First-principles data

TM run on In3Hf5 (#65) finished: density of states within about 0.4 eV of the Fermi energy = 0.819 states/eV per atom
vdW-DF3-opt2 run on Ga3Zn3Mg10 (#189), tin replacing magnesium (next to 3 Ga, 2 Mg and 3 Zn), 1/20 substitution (remark: doubtful) finished: density of states within about 0.4 eV of the Fermi energy = 0.340 states/eV per atom
HSE06 run on face-centered cubic gold, indium at a substitutional site, 1/27 substitution (remark: doubtful) finished: density of states within about 0.4 eV of the Fermi energy = 0.202 states/eV per atom
optB88-vdW run on MoNb2ZrS8 (#44) finished: density of states within about 0.4 eV of the Fermi energy = 0.675 states/eV per atom
LDA run on NaZnSb (P4/nmm), neutral Zn-on-Na antisite, under -1.5% of biaxial strain in the (001) plane, 24-atom cell finished: density of states within about 0.4 eV of the Fermi energy = 0.191 states/eV per atom
OFR2 run on RhIr3Ca2 (#166) finished: density of states within about 0.4 eV of the Fermi energy = 0.938 states/eV per atom
r2SCAN+rVV10 run on Bi3In2Sb (#187) finished: density of states within about 0.4 eV of the Fermi energy = 0.513 states/eV per atom
r2SCAN+SOC run on Pt8YLa3 (#8), calcium replacing lanthanum (next to 4 La and 12 Pt), 1/9 substitution (remark: doubtful: the average over energy may be far from the value at the Fermi level itself, and can even change the other way) finished: density of states within about 0.4 eV of the Fermi energy = 0.494 states/eV per atom
r2SCAN run on PtCaAs (#187) (remark: doubtful) finished: density of states within about 0.4 eV of the Fermi energy = 0.392 states/eV per atom
rVV10 run on stannous telluride (SnTe) (#62), aluminum replacing tin, 1/16 substitution finished: density of states within about 0.4 eV of the Fermi energy = 0.155 states/eV per atom
r2SCAN run on cubic perovskite strontium ferrate(IV) (#221), iridium replacing strontium, 1/8 substitution finished: density of states within about 0.4 eV of the Fermi energy = 0.187 states/eV per atom, spin polarization P close to the Fermi level = 39.81 %, net spin magnetization integrated over the cell = 33 μ_B, maximum site-projected spin moment = 3.679 μ_B
PBEsol run on AgAu2 (#141) finished: density of states within about 0.4 eV of the Fermi energy = 0.312 states/eV per atom
OFR2 run on V6SiC3 (#11) finished: density of states within about 0.4 eV of the Fermi energy = 0.610 states/eV per atom
r2SCAN+rVV10 run on W3NbSe5Te3 (#1), bromine replacing selenium (site 5 of 5), 1/10 substitution finished: density of states within about 0.4 eV of the Fermi energy = 0.317 states/eV per atom
HSE06 run on NbSc2B6 (#191) finished: density of states within about 0.4 eV of the Fermi energy = 0.135 states/eV per atom
PBEsol+D3 run on CuSrP (#187) finished: density of states within about 0.4 eV of the Fermi energy = 0.246 states/eV per atom
r2SCAN+D3(BJ) run on ordered Zr0.5Ti0.5Se2 (#10), gadolinium replacing titanium, 1/4 substitution finished: density of states within about 0.4 eV of the Fermi energy = 0.232 states/eV per atom, spin polarization P close to the Fermi level = 1.57 %, net spin magnetization integrated over the cell = 6.934 μ_B, maximum site-projected spin moment = 6.775 μ_B
PBEsol run on RhBa2 (#164) finished: density of states within about 0.4 eV of the Fermi energy = 0.655 states/eV per atom
r2SCAN run on Mo13Ti3 (#38), neutral molybdenum vacancy (site 1 of 7), periodic cell with 32 atoms finished: density of states within about 0.4 eV of the Fermi energy = 0.713 states/eV per atom
LDA run on SnTi17 (#191), closely spaced dopants finished: density of states within about 0.4 eV of the Fermi energy = 1.161 states/eV per atom
r2SCAN run on TaVC2 (#99), neutral vanadium-on-tantalum antisite defect (site 2 of 3), periodic cell with 48 atoms finished: density of states within about 0.4 eV of the Fermi energy = 0.440 states/eV per atom
HSE12 run on NiAs-type molybdenum mononitride (#194) finished: density of states within about 0.4 eV of the Fermi energy = 0.357 states/eV per atom
r2SCAN run on WCoSrBaO6 (#216), neutral strontium vacancy, periodic cell with 40 atoms (remark: not the ground state; doubtful: the run may have ended in a false, metastable or unconverged electronic or spin state) finished: density of states within about 0.4 eV of the Fermi energy = 0.235 states/eV per atom, spin polarization P close to the Fermi level = -91.05 %
HISS run on AlCoIrTa (#99) finished: density of states within about 0.4 eV of the Fermi energy = 0.404 states/eV per atom
rVV10 run on Ag2RhCl6 (R-3) finished: density of states within about 0.4 eV of the Fermi energy = 0.902 states/eV per atom
r2SCAN run on Zr3C2Si (#194), neutral silicon vacancy, periodic cell with 36 atoms finished: density of states within about 0.4 eV of the Fermi energy = 0.298 states/eV per atom
r2SCAN run on Ni3ZrS3 (#148) finished: density of states within about 0.4 eV of the Fermi energy = 0.579 states/eV per atom, spin polarization P close to the Fermi level = -29.67 %, maximum site-projected spin moment = 0.430 μ_B
BEEF-vdW run on CuCo3TaTi (#160), zirconium replacing titanium, 1/4 substitution finished: density of states within about 0.4 eV of the Fermi energy = 1.338 states/eV per atom
r2SCAN run on In3La10Sb3 (#189), neutral interstitial antimony, periodic cell with 32 atoms finished: density of states within about 0.4 eV of the Fermi energy = 1.014 states/eV per atom
vdW-DF3-opt1 run on W7Ni6 (R-3m) finished: density of states within about 0.4 eV of the Fermi energy = 0.962 states/eV per atom
LDA run on PdCo (#187) finished: density of states within about 0.4 eV of the Fermi energy = 1.155 states/eV per atom, spin polarization P close to the Fermi level = -55.43 %, maximum site-projected spin moment = 1.944 μ_B [measured: PdCo (phase not stated): ordered moment = 2 μB (for Co, neutron diffraction)]
r2SCAN run on In2PdLa6 (#189) finished: density of states within about 0.4 eV of the Fermi energy = 1.256 states/eV per atom